Simulation summary

cristobalite-type NOP (I212121, orthorhombic), biaxial ε∥ = -1%, (010) plane by r²SCAN (remark: without LO-TO splitting) => highest-frequency Γ mode without LO–TO splitting 1287 cm⁻¹
N2O2Pt (R-3m, rhombohedral) by rVV10 (remark: doubtful: it relaxed to a cell whose proportions differ from the given one's by over 8%; without LO-TO splitting) => highest-frequency Γ mode without LO–TO splitting 2414 cm⁻¹
YRhCuSi2 (I-4m2) by PET-OMAD-S (machine-learned potential) (remark: without LO-TO splitting) => highest-frequency Γ mode without LO–TO splitting 424 cm⁻¹
AuGaZr2 (P4/mmm, tetragonal) by GGA-PBEsol (remark: without LO-TO splitting) => highest-frequency Γ mode without LO–TO splitting 210 cm⁻¹
ZrTiCo2Cu2In2 (P-4m2), -0.8% biaxial strain in the (110) plane by GGA-PBEsol (remark: without LO-TO splitting) => highest-frequency Γ mode without LO–TO splitting 242 cm⁻¹
Al2SSe2 (C2/m, monoclinic) by GGA-PBEsol (remark: without LO-TO splitting) => highest-frequency Γ mode without LO–TO splitting 431 cm⁻¹
cuprous hexafluorophosphate (Fm-3m, cubic) by PET-MAD-S 1.6 (machine-learned potential) (remark: without LO-TO splitting) => highest-frequency Γ mode without LO–TO splitting 773 cm⁻¹
Al2InMg9 (P4/mmm, tetragonal) by SevenNet-0 (machine-learned potential) (remark: without LO-TO splitting) => highest-frequency Γ mode without LO–TO splitting 224 cm⁻¹